DFT results

Calculations on a (10-10)-oriented surface of 2H-copper(I) aluminate (12.3 Å slab) with DFT (r2SCAN) yield an electron affinity of 3.08 eV. With WC, we obtain for a Re_Mg center in wurtzite magnesium telluride [No. 186] (sublattice concentration 1/24) a net spin moment of the cell of 5 μB and a largest spin moment on one atom of 3.694 μB. With DFT (LDA), we obtain for substitutional vanadium on the Co site (6-fold site) in Hf4Co7Ge6 (hafnium cobalt germanide) [No. 229] (sublattice concentration 1/14) a density of states within about 0.4 eV of the Fermi level of 0.528 states/eV per atom. With hybrid DFT (HSE06), we obtain for a v_Ca^{×} center in BaCaMg intermetallic [No. 107] (27 atoms/cell) a density of states within about 0.4 eV of the Fermi level of 0.949 states/eV per atom. With r2SCAN+SOC, we obtain for a (11-20)-oriented surface of WTiSiC3 [No. 156] (6.3 Å slab) a density of states within about 0.2 eV of the Fermi level of 0.333 states/eV per atom. With SOGGA11, we obtain for a Sb_As center in Sr5BiAs2 (strontium bismuth arsenide) [No. 69] (sublattice concentration 1/8) (remark: doubtful: it includes the strain energy of another functional's geometry) a substitution energy of 0.41 eV. With DFT (r2SCAN), we obtain for a (100)-oriented surface of In3Ga2AsSb4 [No. 44] (4.4 Å slab) an ionization energy of 4.98 eV. Calculations on a (11-20)-oriented surface of radium oxide (RaO) [No. 194] (7.8 Å slab) with r2SCAN+SOC yield an ionization energy of 2.13 eV. With WC, we obtain for a (110)-oriented film of CrAl intermetallic (≈11-Å-thick layer) (remark: doubtful) a work function of 4.24 eV. With r2SCAN+rVV10, we obtain for a (010)-oriented surface of Ba2SnGe (barium tin germanide) [No. 38] (5.2 Å slab) a calculated band gap of 0.00 eV. Calculations on the (100) surface of CoNiInSb [P21] (14.6 Å film) with WC (remark: doubtful: it includes the strain energy of another functional's geometry) yield a surface energy of 0.87 J/m2. With DFT (PBEsol), we obtain for BaPd6Sb4 (barium palladium antimonide) [No. 187] a density of states within about 0.4 eV of the Fermi level of 0.476 states/eV per atom. With hybrid DFT (HSE06), we obtain for a Ti_V center in NiV2S4 (nickel vanadium sulfide) [No. 2] (sublattice concentration 1/10) (remark: doubtful: the cell isn't fully relaxed) a substitution energy of -0.89 eV. Calculations on ScPdNi4 intermetallic [No. 216] with DFT (PBEsol) yield an energy of formation of -0.39 eV/atom. Calculations on a (110)-oriented film of Sr4Mg3Zn2 intermetallic (≈8-Å-thick layer with the outermost Zn substituted by Ga, indices in the ordered crystal's lattice basis) with hybrid DFT (HSE06) yield a density of states within about 0.2 eV of the Fermi level of 0.844 states/eV per atom. Calculations on a (010)-oriented surface of TiWO5 (titanium tungsten oxide) [No. 8] (9.4 Å slab) with hybrid DFT (HSE06) yield an electron affinity of 4.95 eV. With DFT (PBEsol), we obtain for a Se_F center in Cs2RbGaF6 (cesium rubidium gallium fluoride) [No. 225] (sublattice concentration 1/18) a net spin moment of the cell of 1 μB and a largest spin moment on one atom of 0.585 μB. Calculations on a Fe_Cu^{×} center in Sc8FeCu2 intermetallic [No. 12] (33-site supercell, all Δμ = 0 relative to the elemental phases) with DFT (r2SCAN) yield a defect formation energy of 1.28 eV. Calculations on a v_As^{×} center in Ti5As3 (titanium arsenide) [No. 193] (32 atoms/cell) with r2SCAN+rVV10 yield a density of states within about 0.4 eV of the Fermi level of 0.815 states/eV per atom. Calculations on a Pb_Sn center (site 3 of 3) in SnSiGe2 [No. 25] (25% Pb-doped) with hybrid DFT (HSE06) yield a calculated gap between filled and empty levels of 0.167 eV. With DFT (PBEsol), we obtain for a Ni_Mn center in TiMnRuSn intermetallic [No. 216] (sublattice concentration 1/8) a lattice constant a of 6.145 Å, a mean distance from the doped site to its 8 nearest neighbours of 2.674 Å and a change in volume per atom of -0.049 %. Calculations on Li substituting for Cu in Ca2CuO3 [Immm] (1 in 5) with DFT (r2SCAN) yield a lattice constant a of 3.245 Å, a lattice constant b of 3.740 Å, a lattice constant c of 12.17 Å, a mean distance from the doped site to its 4 nearest neighbours of 1.965 Å and a change in volume per atom of -0.668 %. With MACE-MPA-0 (machine-learned potential), we obtain for TaMoRuCo4Rh [No. 38] a shear modulus (Hill average) of 105.6 GPa, a Young's modulus (Hill average) of 275.7 GPa, a highest zone-centre vibration of the computed cell of 239.9 cm⁻¹, an energy of mixing from TaMoRuCo5 and TaMoRuRh5 in the Amm2 structure of 4.476 meV/atom, a Poisson's ratio (Hill average) of 0.305 and a longitudinal speed of sound in a polycrystal of 5.698 km/s. Calculations on NiPtS2 (nickel platinum sulfide) [No. 98] with DFT (LDA) (remark: doubtful: it includes the strain energy of another functional's geometry) yield an energy of formation of -0.48 eV/atom. Calculations on a (101)-oriented surface of CaMg5La4 intermetallic [No. 123] (15.4 Å slab) with r2SCAN+D3(BJ) yield a work function of 2.96 eV. Calculations on Fe2NiB2 (iron nickel boride) [No. 71] with DFT (PBEsol) yield a lattice constant a of 3.022 Å, a lattice constant b of 4.358 Å, a lattice constant c of 6.394 Å, a density of 7.573 g/cm³, a mean distance to the nearest neighbour of 1.957 Å and a mean distance from Fe to its 4 nearest neighbours of 2.150 Å. Calculations on HfZrMn3Ge4 [Fmm2] with DFT (PBEsol) yield a density of states within about 0.4 eV of the Fermi level of 0.516 states/eV per atom, a spin polarisation near the Fermi level of 11.93 %, a largest spin moment on one atom of 2.041 μB and an energy of mixing from Hf2Mn3Ge4 and Zr2Mn3Ge4 in the Fmmm structure of -0.029 meV/atom. Calculations on a neutral W vacancy (site 3 of 3) in Ta5NbW3Ru3 [Pm] (24-atom cell, from the pure elements) with r2SCAN+D3(BJ) yield a defect formation energy of 2.78 eV. With r2SCAN+D4, we obtain for a (11-20)-oriented surface of Cd2Zn2S3Se [No. 160] (8.0 Å slab) an electron affinity of 3.91 eV. Calculations on a Zn_Mg^{×} center (site 2 of 2) in Mg3Cd2ZnTe6 (magnesium cadmium zinc telluride) [No. 115] (48-site supercell, all Δμ = 0 relative to the elemental phases) with r2SCAN+rVV10 yield a defect formation energy of 1.05 eV. With hybrid DFT (HSE06), we obtain for Ru2PN3 [No. 6] a calculated band gap of 0.00 eV. With DFT (r2SCAN), we obtain for a Si_i^{×} center in Zr3Ni4Si4 (zirconium nickel silicide) [No. 71] (33-site supercell, all Δμ = 0 relative to the elemental phases) a defect formation energy of 2.42 eV.